Computed values

crystal	space group	method	result	expt.
CsNaFeO₃	Cmcm	r2SCAN+U shifted to the HSE06 gap	n∞ 2.14; optical dielectric constant 4.58; refractive index at a wavelength of 589 nm 2.46; long-wavelength refractive-index anisotropy 0.441; birefringence at 589 nm 1.030; photon energy at which the direct absorption coefficient reaches 1 μm⁻¹ 1.58 eV	-
Cr₂TiO₅	Cmcm	r2SCAN+U shifted to the HSE06 gap	n∞ 2.21; optical dielectric constant 4.90; refractive index at a wavelength of 589 nm 2.30; long-wavelength refractive-index anisotropy 0.083; birefringence at 589 nm 0.082; constringence 17	-
PdCl5	P-1	r2SCAN+rVV10 shifted to the HSE06 gap	n∞ 2.49; optical dielectric constant 6.19; refractive index at a wavelength of 589 nm 2.34; long-wavelength refractive-index anisotropy 0.584; birefringence at 589 nm 0.633; photon energy at which the direct absorption coefficient reaches 1 μm⁻¹ 1.78 eV	-
Cs₃CeY₃Se₈	R-3m	r2SCAN+rVV10 shifted to the HSE06 gap	n∞ 2.26; optical dielectric constant 5.09; refractive index at a wavelength of 589 nm 2.49; long-wavelength refractive-index anisotropy 0.158; birefringence at 589 nm 0.319; photon energy at which the direct absorption coefficient reaches 1 μm⁻¹ 2.33 eV	-
NaIn₂PaBr₈	P2/m	r2SCAN+rVV10 shifted to the HSE06 gap	n∞ 2.17; optical dielectric constant 4.71; refractive index at a wavelength of 589 nm 2.38; long-wavelength refractive-index anisotropy 0.201; birefringence at 589 nm 0.474; photon energy at which the direct absorption coefficient reaches 1 μm⁻¹ 1.55 eV	-
chalcopyrite CuGaS₂	-	r2SCAN shifted to the HSE06 gap	n∞ 2.58; optical dielectric constant 6.63; refractive index at a wavelength of 589 nm 2.81; long-wavelength refractive-index anisotropy 0.016; birefringence at 589 nm 0.019; photon energy at which the direct absorption coefficient reaches 1 μm⁻¹ 2.26 eV	refractive index 2.67 (chalcopyrite), electronic permittivity 6.15 (298 K), size of the birefringence 0.0057 (ne < no)
C₁₆H₂₀N₂O₈	P-1	r2SCAN+rVV10 shifted to the HSE06 gap	n∞ 1.95; optical dielectric constant 3.79; refractive index at a wavelength of 589 nm 2.20; long-wavelength refractive-index anisotropy 0.881; birefringence at 589 nm 1.398; photon energy at which the direct absorption coefficient reaches 1 μm⁻¹ 2.84 eV	-
CuBrCl₄	C2/c	r2SCAN+rVV10 shifted to the HSE06 gap	n∞ 2.58; optical dielectric constant 6.65; refractive index at a wavelength of 589 nm 1.84; long-wavelength refractive-index anisotropy 0.876; birefringence at 589 nm 1.393; photon energy at which the direct absorption coefficient reaches 1 μm⁻¹ 1.28 eV	-
TlBaMoF₆	P-31c	r2SCAN+U shifted to the HSE06 gap	n∞ 1.70; optical dielectric constant 2.88; refractive index at a wavelength of 589 nm 1.73; long-wavelength refractive-index anisotropy 0.004; birefringence at 589 nm 0.007; constringence 25	-
Ba₅Nd₈Mn₄O₂₁	I4/m	r2SCAN+U shifted to the HSE06 gap	n∞ 2.02; optical dielectric constant 4.08; refractive index at a wavelength of 589 nm 2.07; long-wavelength refractive-index anisotropy 0.030; birefringence at 589 nm 0.033; constringence 31	-
RbZnO	Immm	r2SCAN+rVV10 shifted to the HSE06 gap	n∞ 1.87; optical dielectric constant 3.48; refractive index at a wavelength of 589 nm 1.92; long-wavelength refractive-index anisotropy 0.115; birefringence at 589 nm 0.181; photon energy at which the direct absorption coefficient reaches 1 μm⁻¹ 1.86 eV	-
RbNa₃Pa₄O₁₂	Im-3	r2SCAN shifted to the HSE06 gap	n∞ 1.94; optical dielectric constant 3.76; refractive index at a wavelength of 589 nm 1.98; constringence 36; photon energy at which the direct absorption coefficient reaches 1 μm⁻¹ 5.54 eV; theoretical absorption onset relative to the band gap 0.53 eV	-
Ba3As4O	P21/c	r2SCAN+rVV10 shifted to the HSE06 gap	n∞ 3.03; optical dielectric constant 9.15; refractive index at a wavelength of 589 nm 3.46; long-wavelength refractive-index anisotropy 0.512; birefringence at 589 nm 0.869; photon energy at which the direct absorption coefficient reaches 1 μm⁻¹ 1.05 eV	-
CeFe₂Cl₈	C2/m	r2SCAN+U+rVV10 shifted to the HSE06 gap	n∞ 2.54; optical dielectric constant 6.46; refractive index at a wavelength of 589 nm 1.91; long-wavelength refractive-index anisotropy 1.488; birefringence at 589 nm 0.137; photon energy at which the direct absorption coefficient reaches 1 μm⁻¹ 0.50 eV	-
CoAlCl6	C2	r2SCAN+U+rVV10 shifted to the HSE06 gap	n∞ 1.99; optical dielectric constant 3.98; refractive index at a wavelength of 589 nm 2.08; long-wavelength refractive-index anisotropy 0.091; birefringence at 589 nm 0.117; constringence 14	-
CsLiZnCl₄	P2₁/m	r2SCAN+rVV10 shifted to the HSE06 gap	n∞ 1.68; optical dielectric constant 2.82; refractive index at a wavelength of 589 nm 1.70; long-wavelength refractive-index anisotropy 0.020; birefringence at 589 nm 0.021; constringence 48	-
Ba2UZrO6	C2/m	r2SCAN+U shifted to the HSE06 gap	n∞ 2.08; optical dielectric constant 4.32; refractive index at a wavelength of 589 nm 2.16; long-wavelength refractive-index anisotropy 0.019; birefringence at 589 nm 0.050; photon energy at which the direct absorption coefficient reaches 1 μm⁻¹ 2.47 eV	-
LiH₂SeI	Pmma	r2SCAN+rVV10 shifted to the HSE06 gap	n∞ 1.95; optical dielectric constant 3.80; refractive index at a wavelength of 589 nm 2.01; long-wavelength refractive-index anisotropy 0.236; birefringence at 589 nm 0.275; constringence 22	-
LaMg₂CrH₈	P-3m1	r2SCAN shifted to the HSE06 gap	n∞ 2.47; optical dielectric constant 6.12; refractive index at a wavelength of 589 nm 2.85; long-wavelength refractive-index anisotropy 0.271; birefringence at 589 nm 0.141; photon energy at which the direct absorption coefficient reaches 1 μm⁻¹ 1.97 eV	-
C₁₈H₁₈Cl₂O	P-1	r2SCAN+rVV10 shifted to the HSE06 gap	n∞ 1.76; optical dielectric constant 3.09; refractive index at a wavelength of 589 nm 1.79; long-wavelength refractive-index anisotropy 0.151; birefringence at 589 nm 0.171; constringence 29	-
CeV₂O₆(IO₃)	Pbcm	r2SCAN shifted to the HSE06 gap	n∞ 2.22; optical dielectric constant 4.94; refractive index at a wavelength of 589 nm 1.78; long-wavelength refractive-index anisotropy 0.196; birefringence at 589 nm 0.539; photon energy at which the direct absorption coefficient reaches 1 μm⁻¹ 1.76 eV	-
Rb₂SrPaS₄	P2/m	r2SCAN+rVV10 shifted to the HSE06 gap	n∞ 2.03; optical dielectric constant 4.13; refractive index at a wavelength of 589 nm 2.17; long-wavelength refractive-index anisotropy 0.099; birefringence at 589 nm 0.204; photon energy at which the direct absorption coefficient reaches 1 μm⁻¹ 2.13 eV	-
KVP₂O₇	P2₁/c	r2SCAN+U shifted to the HSE06 gap	n∞ 1.64; optical dielectric constant 2.69; refractive index at a wavelength of 589 nm 1.66; long-wavelength refractive-index anisotropy 0.052; birefringence at 589 nm 0.062; constringence 37	-
Ca2ZrTiGe2O10	P-1	r2SCAN shifted to the HSE06 gap	n∞ 1.90; optical dielectric constant 3.62; refractive index at a wavelength of 589 nm 1.94; long-wavelength refractive-index anisotropy 0.123; birefringence at 589 nm 0.139; constringence 35	-